Computed values

formula	symmetry	case	functional	remark	result
180° DW on (11-20) in wurtzite-type Al₀.₅₈₃Mg₀.₂₀₈Hf₀.₂₀₈N	-	armchair domain wall, single random-alloy snapshot (240 sites)	r²SCAN+rVV10	-	average bond length of Al in the domain interior 1.913 Å; average bond length of Mg in the domain interior 2.067 Å; average bond length of Hf in the domain interior 2.048 Å; Al mean bond length (domain wall) 1.910 Å; Mg mean bond length (domain wall) 2.075 Å; Hf mean bond length (domain wall) 2.057 Å
an O vacancy near the interface of amorphous Al2O3 on amorphous InGaZn4O7	-	0.1 Å into the amorphous Al2O3 from interface 1, total charge +2, reaction: H in the O vacancy + H on a nearby anion → the vacancy + H2	HISS	one path at one site in one model; an end point may not be fully relaxed; the path dips below its start; not checked against measurements	reaction energy ΔE_r (E_FS − E_IS) 0.16 eV
amorphous In-Ga-Zn oxide (In:Ga:Zn = 1:3:2)	-	Ga atom (neighbours O at 1.84, 1.90, 1.99, 2.05 and 2.32 Å; H at 1.95 Å; nearest metal Zn at 2.74 Å; 1.95 Å from the defect) at interstitial H (charge 0; as H on metal; nearest metals Zn at 1.8 Å, Ga at 1.9 Å, Ga at 2.8 Å, Ga at 2.8 Å and Zn at 3.1 Å)	LAK on r²SCAN geometries	a learned potential made the glass; the isotropic part lacks core polarization; this form is never the stable one in HSE06	⁶⁹Ga isotropic HFC constant -206 MHz; smallest-magnitude ⁶⁹Ga A-tensor principal value -186 MHz; ⁶⁹Ga hyperfine principal value (intermediate in magnitude) -212 MHz; ⁶⁹Ga HFC tensor principal value of greatest magnitude -218 MHz
palladium	Fm-3m	point defect Cᵢ, ground-state configuration, C adjacent to 6 Pd	r2SCAN meta-GGA	run without spin, though r2SCAN would give the crystal moments	C vibrational energy ħω (lowest of three modes, frozen host lattice) 62 meV; C vibrational energy ħω (middle of three modes, frozen host lattice) 62 meV; ħω_max of the three C modes (fixed host) 62 meV
pristine W(110)	-	surface W atom (bonded to 10 W, and to 2 Cl of the adsorbate; 0.1 Å above the adsorbate-free surface's top heavy atom) beside the adsorbed product of the step MoCl3* → MoCl2* + Cl* (earlier: MoCl5 dissociates at its bond to Cl, then the fragment gives Cl to the face), at a coverage of 0.88/nm²	r²SCAN on r²SCAN+rVV10 geometries	one Cl had left the Mo atom beforehand, which the equation doesn't show; the product may have lower forms	ground-state QTAIM charge of W 0.28 e; Bader atomic charge q(W) in the core-hole final state, hole charge counted -0.24 e
gallium zinc oxide (amorphous, 1 Ga per 1 Zn)	-	Ga atom (neighbours O at 1.83, 1.87, 1.89 and 1.91 Å; nearest metal Ga at 3.08 Å; 4.4 Å from the defect) at an O vacancy holding one H (charge 0; as H on metal; the missing O was bonded to 1 Ga and 3 Zn; nearest metals Zn at 1.7 Å, Zn at 2.0 Å, Ga at 2.2 Å, Zn at 2.7 Å and Ga at 3.3 Å)	r2SCAN meta-GGA	not checked against measurements; a learned potential made the glass; this method's Ga and In couplings were 30 to 70% too small in two measured radicals; the isotropic part lacks core polarization; this form is never the stable one in HSE06	⁶⁹Ga isotropic HFC constant 35.5 MHz; smallest-magnitude ⁶⁹Ga A-tensor principal value 34.6 MHz; ⁶⁹Ga hyperfine principal value (intermediate in magnitude) 34.9 MHz; ⁶⁹Ga HFC tensor principal value of greatest magnitude 37.0 MHz
scandium-doped wurtzite GaN (16.7% of cation sites)	-	(0001) thin film, in-plane biaxial strain +2%, one Ga₄₀Sc₈N₄₈ quasirandom supercell, homogeneous ferroelectric switching along the path through the planar h-BN-like configuration	r2SCAN meta-GGA	the same calculation in r2SCAN+rVV10 missed its lab check; real films switch at far lower fields	ideal coercive field from the steepest point of the switching energy profile, forward 28.4 MV/cm; intrinsic switching field from the maximum slope of the energy path, backward 28.6 MV/cm
polar o-HfO₂ with 6.25% of the cations replaced by Yb and 1.56% of the O sites left vacant as compensation	-	zero stress, one Hf₃₀Yb₂O₆₃ SQS supercell, coherent switching path through the t-phase	r²SCAN+rVV10	this method missed its lab check; the tetragonal structure is distorted; real films switch at far lower fields	ideal coercive field from the steepest point of the switching energy profile, forward 17.0 MV/cm; intrinsic switching field from the maximum slope of the energy path, backward 13.4 MV/cm
IGZO	P2/m	N_O-Li_Zn associate, Ga and Zn ordered in rows, charge -1, spin 1/2, on the O site with 2 Ga and 2 Zn at a mean 2.03 Å, about Cs symmetry, nucleus: O with 2 Ga at 1.85 to 2.09 Å, 1 Zn at 1.95 Å and 1 Li at 1.99 Å, 2.78 Å from the atom with the most spin, mean of 2 alike	HSE06 hybrid DFT	-	¹⁷O A-tensor eigenvalue of smallest magnitude -7.92 MHz; intermediate-magnitude principal value of the ¹⁷O hyperfine tensor -8.14 MHz; ¹⁷O A-tensor eigenvalue of largest magnitude -21.5 MHz; core-polarisation term of the isotropic ¹⁷O HFCC 3.29 MHz
one S atom on free-standing pristine monolayer h-BN	-	-	HSE06-D3(BJ) on r²SCAN+rVV10 geometries	r2SCAN+rVV10 missed the one such barrier measured; bonds of the sheet break open; the atom probably desorbs more easily than it passes; partly strain, at r2SCAN+rVV10's lattice constant	energy barrier for passing through the sheet from the landing site 6.89 eV
4H-silicon carbide	-	Nᵢ-Hᵢ associate, 4H polytype, charge +1, Cs symmetry, local vibrational mode: the highest of 5, mainly a stretch of C-H	r2SCAN meta-GGA	-	deuterium isotopic shift Δν in the harmonic approximation (D substituted for the defect H) -802.6 1/cm; harmonic H/D frequency ratio with the defect's H replaced by D 1.366; harmonic wavenumber shift on replacing ¹²C with ¹³C at a neighboring site 1.09 Å from the defect H atom -7.7 1/cm
adatom of H on free-standing monolayer MoS2 (2H) under 2% biaxial compression	-	-	HSE06 hybrid DFT	such values missed their lab check	(0/+) charge transition level above the VBM 1.24 eV; (0/+) charge transition level below the CBM 1.26 eV; position of the +1/0 defect transition level relative to E_vac -5.04 eV; (-/0) charge transition level above the VBM 2.08 eV; (-/0) charge transition level below the CBM 0.42 eV; position of the 0/-1 defect transition level relative to E_vac -4.20 eV
Nb3Al2C	P4132	r2SCAN structure	LAK + Boltzmann transport with a constant mean free path	not checked against measurements	[ρ(B) − ρ(0)]/ρ(0) (orbital, B ⊥ J, mean of three axes, Bλ = 100 T nm) 3.7 %; [ρ(B) − ρ(0)]/ρ(0) (orbital, B ⊥ J, mean of three axes, Bλ = 1000 T nm) 140 %; longitudinal orbital MR ratio [ρ(B) − ρ(0)]/ρ(0) at Bℓ = 100 T nm, three-axis mean 1.4 %; longitudinal orbital MR ratio [ρ(B) − ρ(0)]/ρ(0) at Bℓ = 1000 T nm, three-axis mean 24 %
β-Si₃N₄(0001) with mixed OH/NH termination (6.0 and 6.0 groups per nm², respectively)	-	reaction Ru(cymene)(chd) → Ru(cymene)* + chd (Ru(cymene)(chd) = (1,3-cyclohexadiene)(p-cymene)ruthenium), surface cell area 1.50 nm², p = 10 Pa	transition-state theory on optB88-vdW//r²SCAN+rVV10	r2SCAN+rVV10 missed its lab check on sticking probabilities; a lower path may exist; from a constrained structure, not a true saddle; the slab has a lower form; with estimated vibrations	common logarithm of the net per-site reaction rate in s⁻¹ at 150 °C, competition from other reactions ignored -28.1; common logarithm of the net per-site reaction rate in s⁻¹ at 250 °C, competition from other reactions ignored -22.9; common logarithm of the net per-site reaction rate in s⁻¹ at 350 °C, competition from other reactions ignored -19.4; common logarithm of the net per-site reaction rate in s⁻¹ at 450 °C, competition from other reactions ignored -16.9
otherwise H-covered Si(001) with a (2×1) reconstruction	-	reaction GeH2(g) → GeH2* (addition to dangling bonds; the Ge atom bridges the two sites) at the two atoms of one dimer (bare Ge and bare Ge), A = 2.36 nm² per surface cell	r²SCAN+rVV10	this method missed its lab check on barriers; no saddle was found	E_a (relative to the path's starting point) 0.00 eV
breakdown of CH₂C already adsorbed on ruthenium (10-15) into CH₂* and adsorbed C	-	-	r²SCAN+rVV10//rev-vdW-DF2	not checked against measurements	ΔE of reaction with adsorbates at infinite separation 0.16 eV
the gas-phase ion-pair formation e⁻ + AsH2(tBu) → AsH2⁻ + tBu⁺ + e⁻	-	-	PBE0-D3(BJ)//ωB97X-D3(BJ)	not checked against measurements	thermochemical reaction threshold ΔE(0 K) 7.86 eV
reaction Al(iPr-amd)(C2H5)* → Al(iPr-amd)* + C2H5* on Al-terminated θ-CuAl2(001)	-	iPr-amd: N,N'-diisopropylacetamidinate	rev-vdW-DF2	this method puts whole depositions too far uphill	ΔE of reaction with adsorbates at infinite separation 0.26 eV
reaction SiCH3* + H* → CH4* + Si* on Si-terminated C54-TiSi2(111)	-	-	harmonic transition-state theory on r²SCAN+rVV10//rev-vdW-DF2	the same calculation in rev-vdW-DF2 missed its lab check on barriers; the surface itself rearranges	log10 of the reverse rate constant in s⁻¹ at 300 °C, per site at unit coverages -6.8
Si vacancy (V_Si) near the interface of a coherent Si₀.₇₅Ge₀.₂₅ film on Si(001)	-	7.5 Å on the Si side of interface 1, site bonded to 4 Si atoms	HSE06 hybrid DFT	one site in one model; one charge is only metastable; this method missed its lab check	defect transition level above the valence band of Si₀.₇₅Ge₀.₂₅ for charge +2 → +1, without lattice relaxation after the transition -0.07 eV; lattice relaxation energy following the vertical +2 → +1 transition 0.11 eV; configuration coordinate displacement ΔQ for the +2/+1 transition 4.0 amu^½ Å
hydroxylated α-cristobalite SiO₂(101) (single silanols, 4.9 OH/nm²)	-	Hf atom (in C6H18HfMgN3O; bonded to O and 3 N) of the adsorbed product of the step Mg-O-H* + Hf(NMe2)4 → Mg-O-Hf(NMe2)3* + HNMe2 (earlier: MgCp2 binds at O-H and loses Cp as CpH, then H2O replaces the grafted group's Cp with OH, releasing CpH), at a coverage of 0.61/nm²	PBEsol ΔSCF on r²SCAN+rVV10 geometries	not checked against measurements; the product may have lower forms; less sure for a transition metal in a compound	BE(Hf 4f7/2) − BE(Hf 4f7/2, Hf bonded to 4 N in gaseous Hf(NMe2)4) 0.69 eV
fcc Ir Σ7(321)[-111] symmetric tilt GB with B solute	-	interstitial solute, areal density 3.62 nm⁻²	PBEsol + Landauer transport	the same calculation in r2SCAN missed its lab check on pure metals' clean boundaries; may not be converged	ΔRA relative to the clean boundary -0.112 fΩ m²; Sharvin-corrected specific resistance 0.611 fΩ m²; mean electron reflection probability 55.2 %; conductance per area from the Landauer formula 0.9035 ×10¹⁵ S/m²
MoO₂F₂ + Si → MoO₂F + SiF reaction with all species adsorbed on Mo(110)	-	-	r²SCAN+rVV10//rev-vdW-DF2	this method puts whole depositions too far uphill	ΔE of reaction with adsorbates at infinite separation -0.52 eV
ZnO:Zr (P63mc, [Zr] = 2.6×10²¹ cm⁻³, 6.25% of Zn sites)	-	periodically repeated neutral dopants, lattice constants fixed at the undoped r2SCAN values, no SOC	TASK on r²SCAN geometries	not checked against measurements	E_F − E_C (rigid-band approximation, undoped host at the same electron concentration) 2.375 eV; D(E_F) for rigid bands of the pure host at matched electron density 4.8e+21 per eV per cm³
neutral Ca atom interacting with a neutral I atom in vacuum	-	lowest state found, referenced to the free atoms	scalar-relativistic LDA	not checked against measurements	interatomic potential at 0.25 Å 10811.9 eV; interatomic potential at 0.3 Å 7034.0 eV; interatomic potential at 0.35 Å 4743.5 eV; interatomic potential at 0.4 Å 3333.0 eV; interatomic potential at 0.45 Å 2426.6 eV; interatomic potential at 0.5 Å 1817.0 eV
wurtzite AlN with compensating vacancies on 2.08% of the cation sites and compensating vacancies on 2.08% of the N sites	-	stress-free, Al47N47 cell, lowest unconstrained path found for polarization reversal in 48 formula units	r²SCAN+rVV10	not checked against measurements	ferroelectric switching barrier 75.5 meV per formula unit
gas-phase reaction Li(hfac) → Li + hfac	-	hfac: hexafluoroacetylacetonato	CCSD(T)//PBE0-D3(BJ)	not checked against measurements	bond dissociation enthalpy at 298 K 529.7 kJ mol⁻¹
gas-phase reaction BMe2(OSiMe3) → BMe2 + OSiMe3	-	-	a collision-limit estimate on PBE0-D3(BJ)	not checked against measurements	log10 of an upper bound on the high-pressure rate constant in s⁻¹ at 200 °C -46.6; log10 of an upper bound on the high-pressure rate constant in s⁻¹ at 300 °C -35.0; log10 of an upper bound on the high-pressure rate constant in s⁻¹ at 400 °C -26.8
gas-phase reaction Si(CH3)3(OCH3) + Si(OH)3(Si(OH)3) → Si(CH3)3(Si(OH)3) + Si(OH)3(OCH3)	-	second reactant: a molecular model of an oxygen vacancy, which is an Si-Si bond; surface modeled: silica	ωB97M-V//ωB97X-D3(BJ)	not checked against measurements	298 K reaction enthalpy -14.1 kJ mol⁻¹; reaction free energy ΔG at 100 °C and 1 bar -20.6 kJ mol⁻¹; reaction free energy ΔG at 200 °C and 1 bar -22.2 kJ mol⁻¹; reaction free energy ΔG at 300 °C and 1 bar -23.7 kJ mol⁻¹; reaction free energy ΔG at 400 °C and 1 bar -25.2 kJ mol⁻¹
an extra Ni atom in amorphous Ni50Zr50	-	relaxed from the largest voids, mean over sites	r2SCAN meta-GGA	not checked against measurements; a learned potential made the glass	heat of solution relative to bulk Ni -0.40 eV
clean (110)-oriented RuAl surface	-	surface Ru atom (bonded to 6 Al and 4 Ru, and to C and Ru of the adsorbate; 0.1 Å above the adsorbate-free surface's top heavy atom) beside reacted RuCp2 (split into C10H9Ru (on Al and Ru) and H (on Ru)), at a coverage of 1.00/nm²	RPBE ΔSCF on r²SCAN+rVV10 geometries	its lab check passed, but had no case like this; other products may be lower	Ru 3d5/2 BE shift from the substrate signal 0.13 eV
Ca/Ta co-substituted Pca2₁ ZrO₂ (Ca on 3.12% of cation sites, Ta on 6.25% of cation sites)	-	zero stress, one Zr₂₉Ta₂CaO₆₄ SQS supercell, coherent switching path through the t-phase	r²SCAN+rVV10	not checked against measurements	ferroelectric switching barrier 41.0 meV per formula unit; energy of the switched state referenced to the as-built state, dopants staying on the same sites -3.2 meV per formula unit; spontaneous polarization P_s (half the switched charge along c) 53.8 μC/cm2